According to MACE-MPA-0 (machine-learned potential), V$_5$Pt$_4$Pd (P4/mmm) has an enthalpy of formation of -0.48 eV/atom.